Calculated properties

Crystal  Symmetry  Method  Magnetic moment per atom [μ_B/atom]
BaSrCaFeO6  I-4m2  DFT (PBEsol)  0.40